| crystal | case | method | remark | result |
|---|---|---|---|---|
| a-InGaZnO4 obtained at a quenching rate of 3 K ps⁻¹ | O atom (bonded to 2 In, 1 Ga and 1 Zn; 2.53 Å from the defect) at an O vacancy (charge 0; the missing O was bonded to 1 In, 1 Ga and 2 Zn; nearest metals In at 1.5 Å, Ga at 1.8 Å, Zn at 2.2 Å, Zn at 2.7 Å and Ga at 3.5 Å) | HSE06 on r²SCAN geometries | such values missed their lab check; a learned potential made the glass; includes a lasting rearrangement of the glass | electric quadrupole coupling constant C_Q of the O-17 nucleus -2.70 MHz |
| a-InGaO (In:Ga = 3:1) | O atom (bonded to 4 In at 2.10 to 2.30 Å), quenched structure 4, no defects | HSE06 on r²SCAN geometries | such values missed their lab check; a learned potential made the glass | electric quadrupole coupling constant C_Q of the O-17 nucleus -2.03 MHz |
| a-InZnO (In:Zn = 5:1) | O atom (bonded to 2 In and 1 Zn; 2.62 Å from the defect) at interstitial H (charge -1; as a hydroxyl; nearest metals Zn at 2.5 Å, In at 2.6 Å, In at 2.8 Å, In at 2.9 Å and In at 2.9 Å) | r²SCAN | such values missed their lab check; a learned potential made the glass; it may ionize in a larger cell; metals trap two of the electrons, and in HSE06 such forms are almost never as stable as charge +1; includes a lasting rearrangement of the glass; the sign means little, as η is near 1 | electric quadrupole coupling constant C_Q of the O-17 nucleus 2.40 MHz; EFG tensor asymmetry 0.96 |
| amorphous In-Ga-Zn oxide (In:Ga:Zn = 3:1:2) | O atom (bonded to 2 In, 1 Ga and 1 Zn; 4.00 Å from the defect) at interstitial H (charge +1; as a hydroxyl; nearest metals In at 2.6 Å, In at 2.7 Å, In at 2.7 Å, Zn at 2.9 Å and Ga at 3.0 Å) | LAK on r²SCAN geometries | such values missed their lab check; a learned potential made the glass; the structure isn't a minimum in HSE06 | electric quadrupole coupling constant C_Q of the O-17 nucleus -1.85 MHz |
| a-GaZnO (Ga:Zn = 1:5) | O atom (bonded to 2 Ga and 1 Zn; 2.88 Å from the defect) at interstitial H (charge +1; as a hydroxyl; nearest metals Zn at 2.4 Å, Zn at 2.5 Å, Zn at 2.5 Å, Zn at 2.6 Å and Zn at 2.6 Å) | LAK on r²SCAN geometries | such values missed their lab check; a learned potential made the glass | electric quadrupole coupling constant C_Q of the O-17 nucleus 5.43 MHz |
| a-In–Ga–Zn–O with cation ratio In:Ga:Zn = 4:1:1 | O atom (bonded to 3 In; 2.92 Å from the defect) at interstitial H (charge +1; as a hydroxyl; nearest metals Ga at 2.4 Å, In at 2.6 Å, In at 2.6 Å, In at 2.9 Å and Ga at 3.2 Å) | LAK on r²SCAN geometries | such values missed their lab check; a learned potential made the glass | electric quadrupole coupling constant C_Q of the O-17 nucleus 5.63 MHz |
| amorphous In-Ga-Zn oxide (In:Ga:Zn = 1:1:2) | O atom (bonded to 2 In and 2 Zn; 2.55 Å from the defect) at interstitial H (charge -1; as a hydroxyl; nearest metals Zn at 2.3 Å, Zn at 2.5 Å, Zn at 2.6 Å, In at 2.9 Å and Zn at 2.9 Å) | r²SCAN | such values missed their lab check; a learned potential made the glass; it may ionize in a larger cell; metals trap two of the electrons, and in HSE06 such forms are almost never as stable as charge +1; includes a lasting rearrangement of the glass | electric quadrupole coupling constant C_Q of the O-17 nucleus -2.99 MHz; EFG tensor asymmetry 0.51 |
| amorphous Ga2O3 | O atom (bonded to 3 Ga; 3.02 Å from the defect) at interstitial H (charge -1; as H on metal; nearest metals Ga at 1.6 Å, Ga at 2.1 Å, Ga at 2.8 Å, Ga at 2.8 Å and Ga at 3.5 Å) | r²SCAN | such values missed their lab check; a learned potential made the glass; usually not the lowest form at this charge | electric quadrupole coupling constant C_Q of the O-17 nucleus 5.68 MHz; EFG tensor asymmetry 0.25 |
| amorphous In-Ga-Zn oxide (In:Ga:Zn = 2:3:1) | O atom (bonded to 2 In and 1 Ga; 3.33 Å from the defect) at an O vacancy holding one H (charge +1; as H on metal; the missing O was bonded to 1 In and 2 Ga; nearest metals Ga at 1.7 Å, In at 2.0 Å, Ga at 2.8 Å, Ga at 2.9 Å and Ga at 3.3 Å) | r²SCAN | such values missed their lab check; a learned potential made the glass | electric quadrupole coupling constant C_Q of the O-17 nucleus 5.58 MHz; EFG tensor asymmetry 0.44 |
| a-InZnO (In:Zn = 1:2) | O atom (bonded to 2 In and 2 Zn; 3.19 Å from the defect) at an O vacancy (charge +2; the missing O was bonded to 2 In and 2 Zn; nearest metals In at 2.2 Å, Zn at 2.3 Å, Zn at 2.4 Å, In at 2.6 Å and Zn at 3.4 Å) | LAK on r²SCAN geometries | such values missed their lab check; a learned potential made the glass; includes a lasting rearrangement of the glass | electric quadrupole coupling constant C_Q of the O-17 nucleus 1.72 MHz |
| amorphous In-Ga-Zn oxide (In:Ga:Zn = 1:2:1) | O atom (bonded to 1 In, 1 Ga and 1 Zn at 1.79 to 2.15 Å), defect-free, quenched sample 2 | LAK on r²SCAN geometries | such values missed their lab check; a learned potential made the glass | electric quadrupole coupling constant C_Q of the O-17 nucleus 5.13 MHz |
| a-In–Ga–Zn–O with cation ratio In:Ga:Zn = 2:1:3 | O atom (bonded to 2 In and 2 Zn; 3.65 Å from the defect) at an O vacancy (charge +2; the missing O was bonded to 1 In, 1 Ga and 2 Zn; nearest metals Zn at 2.1 Å, Zn at 2.1 Å, In at 2.4 Å, Ga at 2.6 Å and In at 3.0 Å) | r²SCAN | such values missed their lab check; a learned potential made the glass | electric quadrupole coupling constant C_Q of the O-17 nucleus -3.35 MHz; EFG tensor asymmetry 0.47 |
| amorphous In-Ga oxide (In:Ga = 1:1) | O atom (bonded to 2 In and 1 Ga at 1.83 to 2.15 Å), defect-free, quenched sample 4 | LAK on r²SCAN geometries | such values missed their lab check; a learned potential made the glass | electric quadrupole coupling constant C_Q of the O-17 nucleus 4.31 MHz |
| amorphous In-Ga-Zn oxide (In:Ga:Zn = 2:1:2) | O atom (bonded to 1 In, 1 Ga and 2 Zn at 1.89 to 2.21 Å), defect-free, quenched sample 2 | r²SCAN | such values missed their lab check; a learned potential made the glass | electric quadrupole coupling constant C_Q of the O-17 nucleus 2.15 MHz; EFG tensor asymmetry 0.47 |
| a-In–Ga–Zn–O with cation ratio In:Ga:Zn = 5:1:3 | O atom (bonded to 2 In and 2 Zn; 2.66 Å from the defect) at an O vacancy holding one H (charge +1; as H on metal; the missing O was bonded to 2 In and 1 Zn; nearest metals In at 2.1 Å, In at 2.1 Å, Zn at 2.2 Å, In at 3.2 Å and Zn at 3.2 Å) | HSE06 on r²SCAN geometries | such values missed their lab check; a learned potential made the glass | electric quadrupole coupling constant C_Q of the O-17 nucleus 3.51 MHz |
| a-In–Ga–Zn–O with cation ratio In:Ga:Zn = 1:3:6 | O atom (bonded to 1 In and 3 Zn; 3.22 Å from the defect) at an O vacancy holding one H (charge -1; as H on metal; the missing O was bonded to 1 In, 1 Ga and 1 Zn; nearest metals Ga at 2.1 Å, Zn at 2.3 Å, Zn at 3.1 Å, In at 3.4 Å and Zn at 3.5 Å) | LAK on r²SCAN geometries | such values missed their lab check; a learned potential made the glass; it may ionize in a larger cell; metals trap two of the electrons, and in HSE06 such forms are almost never as stable as charge +1 | electric quadrupole coupling constant C_Q of the O-17 nucleus 2.45 MHz |
| amorphous In-Ga oxide (In:Ga = 1:5) | O atom (neighbours Ga at 1.89 Å (which has 5 O), In at 2.11 Å (6 O), In at 2.14 Å (5 O); 2.81 Å from the defect) at an O vacancy holding one H (charge -1; as H on metal; the missing O was bonded to 1 In and 2 Ga; nearest metals Ga at 1.9 Å, In at 2.0 Å, Ga at 2.4 Å, Ga at 3.4 Å and Ga at 3.6 Å) | HSE06 on r²SCAN geometries | such values missed their lab check; a learned potential made the glass; metals trap two of the electrons, and in HSE06 such forms are almost never as stable as charge +1 | electric quadrupole coupling constant C_Q of the O-17 nucleus 3.46 MHz; EFG tensor asymmetry 0.57 |
| a-In–Ga–Zn–O with cation ratio In:Ga:Zn = 3:1:1 | O atom (bonded to 2 In and 2 Zn at 1.96 to 2.23 Å), quenched structure 2, no defects | r²SCAN | such values missed their lab check; a learned potential made the glass | electric quadrupole coupling constant C_Q of the O-17 nucleus 2.99 MHz; EFG tensor asymmetry 0.63 |
| a-In–Ga–Zn–O with cation ratio In:Ga:Zn = 4:2:3 | O atom (bonded to 2 In and 1 Ga; 2.46 Å from the defect) at an O vacancy (charge +2; the missing O was bonded to 1 In, 2 Ga and 1 Zn; nearest metals In at 2.2 Å, Ga at 2.2 Å, Ga at 2.4 Å, Zn at 3.1 Å and Ga at 3.2 Å) | HSE06 on r²SCAN geometries | such values missed their lab check; a learned potential made the glass; the structure isn't a minimum in HSE06 | electric quadrupole coupling constant C_Q of the O-17 nucleus 5.95 MHz |
| a-In–Ga–Zn–O with cation ratio In:Ga:Zn = 3:2:1 | O atom (bonded to 3 In; 3.07 Å from the defect) at an O vacancy (charge 0; the missing O was bonded to 2 In, 1 Ga and 1 Zn; nearest metals Zn at 1.7 Å, Ga at 1.7 Å, In at 2.6 Å, In at 3.0 Å and In at 3.7 Å) | HSE06 on r²SCAN geometries | such values missed their lab check; a learned potential made the glass | electric quadrupole coupling constant C_Q of the O-17 nucleus 5.34 MHz |
| amorphous In-Ga-Zn oxide (In:Ga:Zn = 1:4:1) | O atom (bonded to 2 In and 1 Ga; 2.66 Å from the defect) at an O vacancy (charge 0; the missing O was bonded to 1 In and 2 Ga; nearest metals Ga at 1.3 Å, Ga at 1.6 Å, In at 2.2 Å, In at 3.4 Å and Ga at 3.4 Å) | HSE06 on r²SCAN geometries | such values missed their lab check; a learned potential made the glass | electric quadrupole coupling constant C_Q of the O-17 nucleus 5.44 MHz |
| a-In–Ga–Zn–O with cation ratio In:Ga:Zn = 2:1:1 | O atom (bonded to 1 In and 2 Ga; 3.08 Å from the defect) at an O vacancy holding one H (charge +1; as H on metal; the missing O was bonded to 2 In and 1 Ga; nearest metals In at 2.1 Å, In at 2.1 Å, Ga at 2.8 Å, Zn at 3.7 Å and Ga at 3.9 Å) | LAK on r²SCAN geometries | such values missed their lab check; a learned potential made the glass; includes a lasting rearrangement of the glass | electric quadrupole coupling constant C_Q of the O-17 nucleus 4.90 MHz |
| amorphous In-Ga-Zn oxide (In:Ga:Zn = 10:1:1) | O atom (of a hydroxyl; neighbours Zn at 2.06 Å (which has 4 O), In at 2.24 Å (6 O), In at 2.30 Å (6 O); H at 0.972 Å; 0.97 Å from the defect) at interstitial H (charge -1; as a hydroxyl; nearest metals Zn at 2.5 Å, In at 2.6 Å, In at 2.7 Å, In at 3.4 Å and In at 3.6 Å) | LAK on r²SCAN geometries | such values missed their lab check; a learned potential made the glass; it may ionize in a larger cell; metals trap two of the electrons, and in HSE06 such forms are almost never as stable as charge +1; includes a lasting rearrangement of the glass | electric quadrupole coupling constant C_Q of the O-17 nucleus -6.66 MHz; EFG tensor asymmetry 0.26 |
| a-InZnO (In:Zn = 1:1) | O atom (bonded to 4 Zn; 3.12 Å from the defect) at an O vacancy (charge 0; the missing O was bonded to 3 In and 1 Zn; nearest metals Zn at 1.9 Å, In at 2.1 Å, In at 2.2 Å, In at 2.7 Å and Zn at 3.3 Å) | LAK on r²SCAN geometries | such values missed their lab check; a learned potential made the glass; the structure isn't a minimum in HSE06; it may ionize in a larger cell | electric quadrupole coupling constant C_Q of the O-17 nucleus 2.69 MHz |